Q: What does ωB97M-V/C-PCM//B3LYP-D4 give for F⁻-induced Ge-Ge bond breaking in Ge(OH)2F-GeH3 (a germanium cluster model) in water (plus 3 explicit H2O, etchant conc. 1 M, proceeding associatively) (remark: this method missed its lab check)?
A: The Gibbs energy of the reactant complex relative to the separated reactants (25 °C) is 8.4 kJ/mol, the Gibbs energy of the first transition state relative to the separated reactants (Ge-O forms and H transfer, 25 °C) is 96.6 kJ/mol, the Gibbs energy of the first intermediate relative to the separated reactants (adduct, 25 °C) is 22.2 kJ/mol, the Gibbs energy of the second transition state relative to the separated reactants (Ge-F forms, 25 °C) is 92.4 kJ/mol, the Gibbs energy of the second intermediate relative to the separated reactants (adduct, 25 °C) is 40.8 kJ/mol and the Gibbs energy of the third transition state relative to the separated reactants (Ge-Ge breaks, 25 °C) is 116.7 kJ/mol.

Task: estimate the ωB97M-V/C-PCM//B3LYP-D4 result for OH⁻-mediated Si–O bond scission in the SiO2 model cluster SiF3-OSiH3 in water (plus 2 explicit H2O, etchant conc. 1 M, proceeding associatively) (remark: this method missed its lab check).
Answer: Gibbs energy of the reactant complex relative to the separated reactants (25 °C) 33.8 kJ/mol, Gibbs energy of the first intermediate relative to the separated reactants (adduct, 25 °C) -98.5 kJ/mol, Gibbs energy of the second transition state relative to the separated reactants (Si-O forms, 25 °C) -70.0 kJ/mol, Gibbs energy of the second intermediate relative to the separated reactants (adduct, 25 °C) -68.9 kJ/mol, Gibbs energy of the third transition state relative to the separated reactants (Si-O breaks and 2 H transfers, 25 °C) -24.8 kJ/mol and Gibbs energy of the product complex relative to the separated reactants (25 °C) -94.2 kJ/mol

Q: What does LC-ωPBE-D3(BJ)/SMD//B3LYP-D4 give for the aqueous cleavage of the In-N bond of In(NH2)2(NH3)-NHIn(NH2)2(NH3) (a cluster model of InN) by HF2⁻ (3 further explicit waters, etchant at 1 mol/L, a path on which the metal first binds the new group) (remark: this method missed its lab check; includes the metal's uptake of water; the metal may hold too few waters; forms with a further bridge, which can be much lower, were left out)?
A: The Gibbs energy of the reactant complex relative to the separated reactants (25 °C) is -188.9 kJ/mol, the Gibbs energy of the first transition state relative to the separated reactants (In-F forms, 25 °C) is -167.9 kJ/mol, the Gibbs energy of the intermediate relative to the separated reactants (with the bond whole and a new group other than water on the metal, 25 °C) is -188.5 kJ/mol, the Gibbs energy of the second transition state relative to the separated reactants (In-N breaks, 25 °C) is -135.4 kJ/mol and the Gibbs energy of the product complex relative to the separated reactants (25 °C) is -170.1 kJ/mol.

Q: What does LC-ωPBE-D3(BJ)/SMD//B3LYP-D4 give for the aqueous oxidation of the Si-As bond of SiH2(OH)-AsH2 (a cluster model of arsenic-doped silicon) by ClO⁻ (etchant conc. 1 M, single-step oxidation, 3 added explicit H₂O) (remark: this method missed its lab check)?
A: The Gibbs energy of the reactant complex relative to the separated reactants (25 °C) is 18.2 kJ/mol, the Gibbs energy of the transition state relative to the separated reactants (Si-O forms, As-O forms, Si-As breaks and O-Cl breaks, 25 °C) is 40.7 kJ/mol and the Gibbs energy of the product complex relative to the separated reactants (25 °C) is -341.8 kJ/mol.

Task: estimate the r2SCAN-D4/SMD//B3LYP-D4 result for GaCl2(H2O)–NH2 + H3O⁺(aq) (Ga–N acid hydrolysis, GaN cluster model) (reactants plus 3 explicit H2O, etchant conc. 1 M, hydrolysis route) (remark: this method missed its lab check; includes the metal's uptake of water; the metal may hold too few waters).
Answer: Gibbs energy of the reactant complex relative to the separated reactants (25 °C) 11.7 kJ/mol

Task: estimate the ωB97M-V/C-PCM//B3LYP-D4 result for OH⁻-mediated Si–Ge bond scission in the SiGe model cluster Si(OH)3-Ge(SiH3)3 in water (plus 3 explicit H2O, etchant conc. 1 M, proceeding associatively) (remark: this method missed its lab check).
Answer: Gibbs energy of the reactant complex relative to the separated reactants (25 °C) -20.7 kJ/mol, Gibbs energy of the first transition state relative to the separated reactants (Si-O forms and H transfer, 25 °C) 32.4 kJ/mol, Gibbs energy of the first intermediate relative to the separated reactants (adduct, 25 °C) -9.1 kJ/mol, Gibbs energy of the second intermediate relative to the separated reactants (with the bond broken and a new group on the center, 25 °C) -79.1 kJ/mol, Gibbs energy of the third transition state relative to the separated reactants (H transfer, 25 °C) -45.5 kJ/mol and Gibbs energy of the product complex relative to the separated reactants (25 °C) -81.7 kJ/mol

Task: estimate the r2SCAN-D4/SMD//B3LYP-D4 result for HF2⁻-mediated Si–O bond scission in the SiO2 model cluster Si(OSiH3)F2-OSiH3 in water (1 extra explicit H2O, etchant concentration 1 mol/L, stepwise via adduct) (remark: this method missed its lab check; with so few waters the separated reactants lie too high, so the etchant seems too reactive).
Answer: Gibbs energy of the reactant complex relative to the separated reactants (25 °C) 15.0 kJ/mol, Gibbs energy of the first transition state relative to the separated reactants (Si-F forms, 25 °C) 17.2 kJ/mol, Gibbs energy of the first intermediate relative to the separated reactants (adduct, 25 °C) -2.6 kJ/mol, Gibbs energy of the second transition state relative to the separated reactants (Si-O forms, 25 °C) 21.6 kJ/mol, Gibbs energy of the second intermediate relative to the separated reactants (adduct, 25 °C) 21.9 kJ/mol and Gibbs energy of the third transition state relative to the separated reactants (Si-O breaks and 2 H transfers, 25 °C) 29.1 kJ/mol

Q: What does r2SCAN-D4/SMD//B3LYP-D4 give for the aqueous cleavage of the Ti-O bond of Ti(OSiH3)2(OH)-OSiH3 (a cluster model of a silicate of Ti) by water (3 further explicit waters, in pure water, hydrolysis) (remark: this method missed its lab check; includes the metal's uptake of water; the metal may hold too few waters; forms with a further bridge, which can be much lower, were left out)?
A: The Gibbs energy of the reactant complex relative to the separated reactants (25 °C) is 14.4 kJ/mol, the Gibbs energy of the transition state relative to the separated reactants (Ti-O breaks, 25 °C) is 45.5 kJ/mol and the Gibbs energy of the product complex relative to the separated reactants (25 °C) is 24.3 kJ/mol.

Task: estimate the DLPNO-CCSD(T)/CBS//B3LYP-D4 plus ωB97M-V/SMD solvation result for the OH⁻-induced splitting of the Si–N bond of the water-solvated silicon nitride cluster Si(OH)3-NHSiH3 (1 extra explicit H2O, etchant concentration 1 mol/L, stepwise via adduct) (remark: this method missed its lab check; with so few waters the separated reactants lie too high, so the etchant seems too reactive).
Answer: Gibbs energy of the reactant complex relative to the separated reactants (25 °C) -25.9 kJ/mol, Gibbs energy of the first transition state relative to the separated reactants (Si-O forms and H transfer, 25 °C) 28.6 kJ/mol, Gibbs energy of the first intermediate relative to the separated reactants (adduct, 25 °C) -14.9 kJ/mol, Gibbs energy of the second transition state relative to the separated reactants (H transfer, 25 °C) 28.7 kJ/mol, Gibbs energy of the second intermediate relative to the separated reactants (adduct, 25 °C) 26.7 kJ/mol and Gibbs energy of the product complex relative to the separated reactants (25 °C) -51.0 kJ/mol

Task: estimate the LC-ωPBE-D3(BJ)/SMD//B3LYP-D4 result for aqueous Si-N scission with HF as the etching species (SiF3-NHCH3 cluster for SiCN) (plus 3 explicit H2O, etchant conc. 1 M, proceeding associatively) (remark: this method missed its lab check).
Answer: Gibbs energy of the reactant complex relative to the separated reactants (25 °C) 30.5 kJ/mol, Gibbs energy of the first transition state relative to the separated reactants (Si-F forms and 2 H transfers, 25 °C) 35.0 kJ/mol, Gibbs energy of the first intermediate relative to the separated reactants (adduct, 25 °C) 0.1 kJ/mol, Gibbs energy of the second intermediate relative to the separated reactants (adduct, 25 °C) -61.3 kJ/mol, Gibbs energy of the third transition state relative to the separated reactants (Si-O forms, 25 °C) -45.8 kJ/mol and Gibbs energy of the third intermediate relative to the separated reactants (adduct, 25 °C) -84.3 kJ/mol

Task: estimate the PBE0-D3(BJ)/SMD//B3LYP-D4 result for aqueous Ge-O scission with H3PO4 as the etching species (Ge(OGeH3)(OH)2-OGeH3 cluster for GeO2) (plus 3 explicit H2O, etchant conc. 1 M, proceeding associatively) (remark: this method missed its lab check).
Answer: Gibbs energy of the reactant complex relative to the separated reactants (25 °C) -2.8 kJ/mol, Gibbs energy of the first intermediate relative to the separated reactants (adduct, 25 °C) 24.9 kJ/mol, Gibbs energy of the second intermediate relative to the separated reactants (adduct, 25 °C) 17.3 kJ/mol, Gibbs energy of the second transition state relative to the separated reactants (Ge-O breaks, 25 °C) 30.1 kJ/mol and Gibbs energy of the product complex relative to the separated reactants (25 °C) 1.3 kJ/mol

Task: estimate the ωB97M-V/C-PCM//B3LYP-D4 result for the HF-mediated oxidation of the Si-Si linkage of cluster Si(SiH3)2F-SiH3 (silicon model) by peracetic acid in H2O (3 extra explicit H2O, preassociated etchant at 1 mol/L, multistep oxidation) (remark: this method missed its lab check).
Answer: Gibbs energy of the reactant complex relative to the separated reactants (25 °C) 24.7 kJ/mol, Gibbs energy of the intermediate relative to the separated reactants (adduct, 25 °C) 57.0 kJ/mol, Gibbs energy of the second transition state relative to the separated reactants (Si-O forms, Si-Si breaks, O-O breaks and 3 H transfers, 25 °C) 99.7 kJ/mol and Gibbs energy of the product complex relative to the separated reactants (25 °C) -498.8 kJ/mol

Q: What does LC-ωPBE-D3(BJ)/SMD//B3LYP-D4 give for Si–N bond cleavage in the silicon nitride cluster model Si(NH2)(OH)2-N(SiH3)2 by HF with H3PO4 in aqueous solution (associative reaction path, 1 M etchant as a preformed complex, 3 added explicit waters) (remark: this method missed its lab check)?
A: The Gibbs energy of the reactant complex relative to the separated reactants (25 °C) is -17.4 kJ/mol, the Gibbs energy of the first transition state relative to the separated reactants (Si-F forms and H transfer, 25 °C) is -2.4 kJ/mol, the Gibbs energy of the first intermediate relative to the separated reactants (adduct, 25 °C) is -33.5 kJ/mol, the Gibbs energy of the second transition state relative to the separated reactants (H transfer, 25 °C) is -21.0 kJ/mol, the Gibbs energy of the second intermediate relative to the separated reactants (adduct, 25 °C) is -23.7 kJ/mol and the Gibbs energy of the third transition state relative to the separated reactants (Si-N breaks, 25 °C) is -2.7 kJ/mol.

Task: estimate the r2SCAN-D4/SMD//B3LYP-D4 result for the aqueous oxidation of the Ge-Si bond of GeH2(SiH3)-SiH3 (a cluster model of SiGe) by Br2 (3 further explicit waters, etchant at 1 mol/L, one-step oxidation) (remark: this method missed its lab check).
Answer: Gibbs energy of the reactant complex relative to the separated reactants (25 °C) 27.4 kJ/mol, Gibbs energy of the transition state relative to the separated reactants (Ge-Br forms, Si-Br forms, Ge-Si breaks and Br-Br breaks, 25 °C) 69.4 kJ/mol and Gibbs energy of the product complex relative to the separated reactants (25 °C) -245.4 kJ/mol

Q: What does LC-ωPBE-D3(BJ)/SMD//B3LYP-D4 give for the aqueous oxidation of the Si-C bond of SiF3-CH2SiH3 (a cluster model of SiC or SiCO) by peracetic acid (3 further explicit waters, etchant at 1 mol/L, multistep oxidation) (remark: this method missed its lab check)?
A: The Gibbs energy of the reactant complex relative to the separated reactants (25 °C) is 24.5 kJ/mol, the Gibbs energy of the first transition state relative to the separated reactants (2 Si-O bonds form and H transfer, 25 °C) is 80.0 kJ/mol, the Gibbs energy of the intermediate relative to the separated reactants (adduct, 25 °C) is 42.7 kJ/mol, the Gibbs energy of the second transition state relative to the separated reactants (C-O forms, Si-C breaks and O-O breaks, 25 °C) is 147.3 kJ/mol and the Gibbs energy of the product complex relative to the separated reactants (25 °C) is -286.3 kJ/mol.

Q: What does LC-ωPBE-D3(BJ)/SMD//B3LYP-D4 give for the aqueous cleavage of the Si-O bond of Si(OH)2-O in the ring Si(OH)2O(SiH2O)4 (a cluster model of SiO2) by H2F3⁻ (3 further explicit waters, etchant at 1 mol/L, associative path) (remark: this method missed its lab check)?
A: The Gibbs energy of the reactant complex relative to the separated reactants (25 °C) is 11.2 kJ/mol, the Gibbs energy of the first transition state relative to the separated reactants (Si-F forms and H transfer, 25 °C) is 46.0 kJ/mol, the Gibbs energy of the intermediate relative to the separated reactants (adduct, 25 °C) is 30.5 kJ/mol, the Gibbs energy of the second transition state relative to the separated reactants (Si-O breaks and 2 H transfers, 25 °C) is 41.7 kJ/mol and the Gibbs energy of the product complex relative to the separated reactants (25 °C) is 7.2 kJ/mol.

Q: What does PBE0-D3(BJ)/SMD//B3LYP-D4 give for the aqueous oxidation of the Si-B bond of SiH2(OH)-BH3⁻ (a cluster model of boron-doped silicon) by H2O2 with NH3 (extra explicit H2O: 3, etchant: 1 M and preassociated, oxidation: single-step) (remark: this method missed its lab check)?
A: The Gibbs energy of the reactant complex relative to the separated reactants (25 °C) is 17.9 kJ/mol, the Gibbs energy of the transition state relative to the separated reactants (Si-O forms, B-O forms, Si-B breaks and O-O breaks, 25 °C) is 100.5 kJ/mol and the Gibbs energy of the product complex relative to the separated reactants (25 °C) is -450.4 kJ/mol.

Q: What does r2SCAN-D4/SMD//B3LYP-D4 give for the aqueous oxidation of the Si-H bond of Si(OSiH3)(SiH3)2-H (a cluster model of silicon's native oxide) by H2O2 with F⁻ (3 further explicit waters, etchant at 1 mol/L, its parts already together, multistep oxidation) (remark: this method missed its lab check)?
A: The Gibbs energy of the reactant complex relative to the separated reactants (25 °C) is 27.7 kJ/mol, the Gibbs energy of the first transition state relative to the separated reactants (Si-O forms and 2 H transfers, 25 °C) is 44.0 kJ/mol, the Gibbs energy of the intermediate relative to the separated reactants (adduct, 25 °C) is 44.6 kJ/mol, the Gibbs energy of the second transition state relative to the separated reactants (H-O forms, Si-H breaks, O-O breaks and H transfer, 25 °C) is 49.8 kJ/mol and the Gibbs energy of the product complex relative to the separated reactants (25 °C) is -417.1 kJ/mol.

Q: What does r2SCAN-D4/SMD//B3LYP-D4 give for Mo–O bond cleavage in MoO2(OH)-OMoO2OH (a cluster model of MoO3) by aqueous NH2OH attacking through its O atom (3 additional explicit waters, etchant concentration 1 mol/L, via initial coordination of the entering group to the metal) (remark: this method missed its lab check; includes the metal's uptake of water; the metal may hold too few waters; forms with a further bridge, which can be much lower, were left out)?
A: The Gibbs energy of the reactant complex relative to the separated reactants (25 °C) is -42.9 kJ/mol, the Gibbs energy of the first transition state relative to the separated reactants (Mo-O forms and H transfer, 25 °C) is -34.0 kJ/mol, the Gibbs energy of the intermediate relative to the separated reactants (with the bond whole and a new group other than water on the metal, 25 °C) is -48.0 kJ/mol, the Gibbs energy of the second transition state relative to the separated reactants (Mo-O breaks, 25 °C) is -11.9 kJ/mol and the Gibbs energy of the product complex relative to the separated reactants (25 °C) is -21.1 kJ/mol.

Task: estimate the ωB97M-V/C-PCM//B3LYP-D4 result for the aqueous cleavage of the Si-O bond of Si(OH)3-OB(OH)2 (a cluster model of borosilicate glass) by two HF (3 further explicit waters, etchant at 1 mol/L, its parts already together, associative path) (remark: this method missed its lab check).
Answer: Gibbs energy of the reactant complex relative to the separated reactants (25 °C) 24.8 kJ/mol, Gibbs energy of the first transition state relative to the separated reactants (Si-F forms and 3 H transfers, 25 °C) 67.2 kJ/mol, Gibbs energy of the first intermediate relative to the separated reactants (adduct, 25 °C) 38.0 kJ/mol, Gibbs energy of the second intermediate relative to the separated reactants (adduct, 25 °C) 27.1 kJ/mol, Gibbs energy of the third transition state relative to the separated reactants (Si-O breaks, 25 °C) 33.3 kJ/mol and Gibbs energy of the product complex relative to the separated reactants (25 °C) 9.7 kJ/mol

Task: estimate the LC-ωPBE-D3(BJ)/SMD//B3LYP-D4 result for the aqueous oxidation of the Si-Si bond of SiH2-Si on an edge of a ten-atom cage cut from silicon and capped with H, as on a (100) face (a cluster model of silicon) by H2O2 with F⁻ (3 further explicit waters, etchant at 1 mol/L, its parts already together, multistep oxidation) (remark: this method missed its lab check).
Answer: Gibbs energy of the reactant complex relative to the separated reactants (25 °C) 20.5 kJ/mol, Gibbs energy of the first transition state relative to the separated reactants (Si-O forms and 2 H transfers, 25 °C) 76.1 kJ/mol, Gibbs energy of the intermediate relative to the separated reactants (adduct, 25 °C) 78.7 kJ/mol, Gibbs energy of the second transition state relative to the separated reactants (Si-O forms, Si-Si breaks, O-O breaks and H transfer, 25 °C) 124.2 kJ/mol and Gibbs energy of the product complex relative to the separated reactants (25 °C) -446.9 kJ/mol

Task: estimate the ωB97M-V/SMD//B3LYP-D4 result for the aqueous-phase scission of the Si-O linkage by H3PO4 in the Si(CH3)F2-OSiH3 cluster representing a low-κ SiCOH dielectric (plus 3 explicit H2O, etchant conc. 1 M, proceeding associatively) (remark: this method missed its lab check).
Answer: Gibbs energy of the reactant complex relative to the separated reactants (25 °C) 31.4 kJ/mol, Gibbs energy of the first transition state relative to the separated reactants (Si-O forms, 25 °C) 52.0 kJ/mol, Gibbs energy of the first intermediate relative to the separated reactants (adduct, 25 °C) 47.8 kJ/mol, Gibbs energy of the second transition state relative to the separated reactants (H transfer, 25 °C) 68.4 kJ/mol, Gibbs energy of the second intermediate relative to the separated reactants (adduct, 25 °C) 60.7 kJ/mol and Gibbs energy of the product complex relative to the separated reactants (25 °C) 38.4 kJ/mol

Task: estimate the PBE0-D3(BJ)/SMD//B3LYP-D4 result for the aqueous cleavage of the Si-N bond of SiF3-NHSi(CH3)3 (a cluster model of SiCN) by water (helped by H3PO4) (3 further explicit waters, etchant at 1 mol/L, associative path) (remark: this method missed its lab check).
Answer: Gibbs energy of the reactant complex relative to the separated reactants (25 °C) 23.7 kJ/mol, Gibbs energy of the first transition state relative to the separated reactants (Si-O forms, 25 °C) 35.8 kJ/mol, Gibbs energy of the first intermediate relative to the separated reactants (adduct, 25 °C) 23.1 kJ/mol, Gibbs energy of the second transition state relative to the separated reactants (H transfer, 25 °C) 20.1 kJ/mol, Gibbs energy of the second intermediate relative to the separated reactants (adduct, 25 °C) -18.6 kJ/mol and Gibbs energy of the third transition state relative to the separated reactants (Si-O forms, 25 °C) 3.8 kJ/mol

Task: estimate the LC-ωPBE-D3(BJ)/SMD//B3LYP-D4 result for aqueous Ti-O scission with HBr as the etching species (Ti(OH)3-OTi(OH)3 cluster for TiO2) (3 more waters included explicitly, 1 mol dm⁻³ etchant with its components already associated, metal first takes up the new ligand) (remark: this method missed its lab check; includes the metal's uptake of water; the metal may hold too few waters; forms with a further bridge, which can be much lower, were left out).
Answer: Gibbs energy of the reactant complex relative to the separated reactants (25 °C) -30.5 kJ/mol, Gibbs energy of the first transition state relative to the separated reactants (Ti-Br forms, 25 °C) 9.2 kJ/mol, Gibbs energy of the intermediate relative to the separated reactants (with the bond whole and a new group other than water on the metal, 25 °C) -8.1 kJ/mol and Gibbs energy of the product complex relative to the separated reactants (25 °C) 10.3 kJ/mol

Task: estimate the LC-ωPBE-D3(BJ)/SMD//B3LYP-D4 result for the aqueous cleavage of the Si-C bond of Si(OSiH3)(OH)2-CH3 (a cluster model of a low-k organosilicate) by water (helped by ethylenediamine) (3 further explicit waters, etchant at 1 mol/L, associative path) (remark: this method missed its lab check).
Answer: Gibbs energy of the reactant complex relative to the separated reactants (25 °C) 2.5 kJ/mol, Gibbs energy of the first transition state relative to the separated reactants (Si-O forms and H transfer, 25 °C) 61.6 kJ/mol, Gibbs energy of the intermediate relative to the separated reactants (adduct, 25 °C) 48.9 kJ/mol, Gibbs energy of the second transition state relative to the separated reactants (Si-C breaks and H transfer, 25 °C) 154.6 kJ/mol and Gibbs energy of the product complex relative to the separated reactants (25 °C) -85.1 kJ/mol

Task: estimate the ωB97M-V/C-PCM//B3LYP-D4 result for the splitting of Ge(SiH3)3-SiH3 (model cluster for SiGe) at its Ge–Si bond by the HF2⁻ anion together with the NH4⁺ cation in aqueous medium (3 additional explicit water molecules, 1 M preassociated etchant, direct pathway without adduct formation) (remark: this method missed its lab check).
Answer: Gibbs energy of the reactant complex relative to the separated reactants (25 °C) 38.6 kJ/mol, Gibbs energy of the transition state relative to the separated reactants (Ge-F forms, Si-F forms, Ge-Si breaks and H transfer, 25 °C) 191.5 kJ/mol and Gibbs energy of the product complex relative to the separated reactants (25 °C) 43.3 kJ/mol

Q: What does PBE0-D3(BJ)/SMD//B3LYP-D4 give for aqueous Si-Ge scission with HF as the etching species (Si(OH)3-Ge(SiH3)3 cluster for SiGe) (plus 3 explicit H2O, etchant conc. 1 M, proceeding associatively) (remark: this method missed its lab check)?
A: The Gibbs energy of the reactant complex relative to the separated reactants (25 °C) is 14.5 kJ/mol, the Gibbs energy of the first transition state relative to the separated reactants (Si-F forms, 25 °C) is 56.8 kJ/mol, the Gibbs energy of the first intermediate relative to the separated reactants (adduct, 25 °C) is 39.1 kJ/mol, the Gibbs energy of the second transition state relative to the separated reactants (Si-Ge breaks, 25 °C) is 40.1 kJ/mol, the Gibbs energy of the second intermediate relative to the separated reactants (with the bond broken and a new group on the center, 25 °C) is 14.2 kJ/mol and the Gibbs energy of the third transition state relative to the separated reactants (H transfer, 25 °C) is 14.8 kJ/mol.

Q: What does r2SCAN-D4/SMD//B3LYP-D4 give for the aqueous oxidation of the Si-P bond of SiH2(OH)-PH2 (a cluster model of phosphorus-doped silicon) by peracetic acid with HF (3 further explicit waters, etchant at 1 mol/L, its parts already together, multistep oxidation) (remark: this method missed its lab check)?
A: The Gibbs energy of the reactant complex relative to the separated reactants (25 °C) is 15.3 kJ/mol, the Gibbs energy of the intermediate relative to the separated reactants (adduct, 25 °C) is 49.3 kJ/mol, the Gibbs energy of the second transition state relative to the separated reactants (P-O forms, Si-P breaks, O-O breaks and 2 H transfers, 25 °C) is 52.7 kJ/mol and the Gibbs energy of the product complex relative to the separated reactants (25 °C) is -413.1 kJ/mol.

Q: What does LC-ωPBE-D3(BJ)/SMD//B3LYP-D4 give for Si-Ge bond breaking by F⁻(aq) in SiGe modeled as a SiH2(GeH3)-GeH3 cluster (plus 6 explicit H2O, etchant conc. 1 M, proceeding associatively) (remark: this method missed its lab check)?
A: The Gibbs energy of the reactant complex relative to the separated reactants (25 °C) is 10.6 kJ/mol, the Gibbs energy of the first transition state relative to the separated reactants (Si-F forms, 25 °C) is 52.3 kJ/mol, the Gibbs energy of the first intermediate relative to the separated reactants (adduct, 25 °C) is 49.0 kJ/mol, the Gibbs energy of the second intermediate relative to the separated reactants (with the bond broken and a new group on the center, 25 °C) is 89.9 kJ/mol, the Gibbs energy of the third intermediate relative to the separated reactants (with the bond broken and a new group on the center, 25 °C) is 86.7 kJ/mol and the Gibbs energy of the fourth transition state relative to the separated reactants (H transfer, 25 °C) is 87.6 kJ/mol.

Q: What does ωB97M-V/SMD//B3LYP-D4 give for the GeH2(OH)-SnH3 + H2O2 reaction in water (Ge–Sn bond oxidation, cluster model of GeSn) (3 extra explicit H2O, [etchant] = 1 M, multistep oxidation pathway) (remark: this method missed its lab check)?
A: The Gibbs energy of the reactant complex relative to the separated reactants (25 °C) is 23.2 kJ/mol, the Gibbs energy of the first transition state relative to the separated reactants (Ge-O forms and 2 H transfers, 25 °C) is 95.9 kJ/mol, the Gibbs energy of the intermediate relative to the separated reactants (adduct, 25 °C) is 93.0 kJ/mol, the Gibbs energy of the second transition state relative to the separated reactants (Sn-O forms, Ge-Sn breaks and O-O breaks, 25 °C) is 128.2 kJ/mol and the Gibbs energy of the product complex relative to the separated reactants (25 °C) is -342.2 kJ/mol.

Q: What does r2SCAN-D4/SMD//B3LYP-D4 give for the aqueous cleavage of the Si-Si bond of SiF-Si at a corner of a ten-atom cage cut from silicon and capped with H, as on a (111) face (a cluster model of silicon) by acid hydrolysis with H3O⁺ (plus 3 explicit H2O, etchant conc. 1 M, proceeding associatively) (remark: this method missed its lab check; a structure keeps a stray imaginary mode; probably too high, as the hydronium must stay beside the bond)?
A: The Gibbs energy of the reactant complex relative to the separated reactants (25 °C) is 35.7 kJ/mol.

Q: What does ωB97M-V/C-PCM//B3LYP-D4 give for the aqueous cleavage of the Sc-O bond of Sc(OH)2(H2O)-OSc(OH)2(H2O) (a cluster model of Sc2O3) by H3PO4 (3 further explicit waters, etchant at 1 mol/L, a path on which the metal first binds the new group) (remark: this method missed its lab check; a structure keeps a stray imaginary mode; includes the metal's uptake of water; the metal may hold too few waters; forms with a further bridge, which can be much lower, were left out)?
A: The Gibbs energy of the reactant complex relative to the separated reactants (25 °C) is -132.7 kJ/mol.